First-principles data

transition-state theory on rev-vdW-DF2//r²SCAN+rVV10 gives the reaction SiH3* → SiH2* + H* (decomposition of an adsorbed fragment; the group's H moves to a surface Si atom that is three or more bonds from its site, and its Si atom bonds to a surface Si atom that is bonded to its site) at the two atoms of one dimer (Si-SiH3 and Si-H) on otherwise clean Si(001)-2×1 with one C atom substituted at the nearest equivalent top-layer site that is not bonded to the site (surface supercell of 2.36 nm²) (remark: r2SCAN+rVV10 missed its lab check on barriers; a bare dimer is flat rather than buckled in some state; a lower path may exist; a spin crossing wasn't calculated; a structure isn't fully relaxed; its electronic state is in doubt) a log10 of k in 1/s for the activated step at a temperature of 400 °C of 4.7, a log10 of k in 1/s for the activated step at a temperature of 600 °C of 6.5, a log10 of k in 1/s for the activated step at a temperature of 800 °C of 7.6 and a log10 of k in 1/s for the activated step at a temperature of 1000 °C of 8.4.
transition-state theory on r²SCAN+rVV10 gives the reaction SiHCl3(g) → SiHCl2* + Cl* (dissociative adsorption) at the two atoms of the upper terrace's last dimer (bare Si and bare Si) on Si(001)-(2×1):H surface with SB steps of the rebonded type, bare only at the reaction site (surface supercell of 4.73 nm²) (remark: this method missed its lab check on barriers; a bare dimer is flat rather than buckled in some state) a log10 k (s⁻¹) for barrier crossing from the adsorbed state, 800 °C of 10.4 and a log10 k (s⁻¹) for barrier crossing from the adsorbed state, 1000 °C of 10.5.
transition-state theory on rev-vdW-DF2//r²SCAN+rVV10 predicts that the reaction O-H* + O-WCl4* → (O)2WCl3* + HCl (later ligand exchange; following O-H* + WCl5 → O-WCl4* + HCl; the grafted W is bonded to one O and one OH of the surface) on amorphous SiO2 with 4.1 OH per nm² (1.45 nm² cell) (remark: r2SCAN+rVV10 missed its lab check on barriers; a higher saddle may lie on the way; a lower path may exist; one patch of a glass that a learned potential made; the products lie above the transition state) has a log10 of k in 1/s for the activated step at a temperature of 100 °C of 5.7, a log10 of k in 1/s for the activated step at a temperature of 200 °C of 7.1, a log10 of k in 1/s for the activated step at a temperature of 300 °C of 8.1 and a log10 of k in 1/s for the activated step at a temperature of 400 °C of 8.7.
transition-state theory on r²SCAN+rVV10 predicts that the etch step (*N)2(*NH)SiH + HF(g) + H2O(g) → (*N)2(*NH)SiF + H2(g) + H2O(g) (HF replacing H, with H2O as the proton's relay) on β-Si3N4(0001) with 6.0 Si-H and 6.0 NH per nm² (cell area 1.50 nm²) (remark: this method missed its lab check on barriers) has a log10 k (k in s⁻¹) at 25 °C, starting from the adsorbed state of -13.6, a log10 k (k in s⁻¹) at 250 °C, starting from the adsorbed state of -2.8 and a log10 k (k in s⁻¹) at 600 °C, starting from the adsorbed state of 2.9.
transition-state theory on RPBE//r²SCAN+rVV10 gives the reaction O-Hf(C5H5)(NMe2)2* + O3 → O-Hf(C5H5)(NMe2)(NMeCH2-OOOH)* (oxidant's insertion; following O-H* + HfCp(NMe2)3 → O-Hf(C5H5)(NMe2)2* + HNMe2; the grafted Hf is bonded to two O of the surface) on hydroxylated monoclinic HfO2(-111) with 2.3×10¹⁴ cm⁻² terminal and 2.3×10¹⁴ cm⁻² bridging OH groups (surface supercell of 1.31 nm²) (remark: not checked against measurements; a barrierless path may exist; a higher saddle may lie on the way; an electron probably moves on adsorption; its electronic state is in doubt; one determinant describes ozone poorly; the surface has already gained unpaired spins) a log10 k (s⁻¹) for barrier crossing from the adsorbed state, 100 °C of 3.0, a log10 k (s⁻¹) for barrier crossing from the adsorbed state, 200 °C of 5.2, a log10 k (s⁻¹) for barrier crossing from the adsorbed state, 300 °C of 6.6 and a log10 k (s⁻¹) for barrier crossing from the adsorbed state, 400 °C of 7.6.
transition-state theory on r²SCAN+rVV10 gives the reaction Si-H* + BCl3 → Si-BCl2* + HCl (ligand exchange on a hydrogen-ended surface) on H-terminated Si0.5Ge0.5(100)-(2×1) with one H per dimer atom (surface supercell of 1.22 nm²) (remark: not checked against measurements; one random arrangement of the alloy) a log10 k (s⁻¹) for barrier crossing from the adsorbed state, 300 °C of 0.2 and a log10 k (s⁻¹) for barrier crossing from the adsorbed state, 400 °C of 2.0.
transition-state theory on RPBE//r²SCAN+rVV10 predicts that the reaction O-H* + O-Zr(C5H5)(NMe2)2* → (O)2Zr(C5H5)(NMe2)* + HNMe2 (later ligand exchange; following O-H* + ZrCp(NMe2)3 → O-Zr(C5H5)(NMe2)2* + HNMe2; the grafted Zr is bonded to two O of the surface) on monoclinic ZrO2(-111) with a bridging hydroxyl coverage of 4.5 OH/nm² (surface supercell of 1.33 nm²) (remark: r2SCAN+rVV10 missed its lab check on barriers; a higher saddle may lie on the way; may be largely strain) has a log10 of k in 1/s for the activated step at a temperature of 100 °C of 10.5, a log10 of k in 1/s for the activated step at a temperature of 200 °C of 11.1, a log10 of k in 1/s for the activated step at a temperature of 300 °C of 11.4 and a log10 of k in 1/s for the activated step at a temperature of 400 °C of 11.7.
transition-state theory on rev-vdW-DF2//r²SCAN+rVV10 gives the reaction AsH3(g) → AsH2* + H* (dissociative adsorption; AsH2 goes to the Ga atom and H to the Ge atom) at the two atoms of one dimer (bare Ge and bare Ga) on clean Ge(001)-2x1 (surface supercell of 2.56 nm²) (remark: r2SCAN+rVV10 missed its lab check on barriers; a higher saddle may lie on the way; the adsorbed state is at another site) a log10 k (s⁻¹) for barrier crossing from the adsorbed state, 300 °C of 7.2, a log10 k (s⁻¹) for barrier crossing from the adsorbed state, 400 °C of 8.0 and a log10 k (s⁻¹) for barrier crossing from the adsorbed state, 500 °C of 8.6.
transition-state theory on HSE06-D3(BJ)//r²SCAN+rVV10 predicts that the reaction NH2* + H* → NH3(g) (recombinative desorption) at two neighbouring top atoms (Ga-NH2 and Ga-H) on otherwise hydrogen-covered Al0.25Ga0.75N(0001) surface (fractional H surface coverage 0.75, slab supercell with 1.04 nm² surface area per side) (remark: r2SCAN+rVV10 missed its lab check on barriers; one random arrangement of the alloy; the products lie above the transition state; the surface rearranged as it relaxed) has a log10 of k in 1/s for the activated step at a temperature of 700 °C of 5.4, a log10 of k in 1/s for the activated step at a temperature of 900 °C of 6.9 and a log10 of k in 1/s for the activated step at a temperature of 1100 °C of 7.9.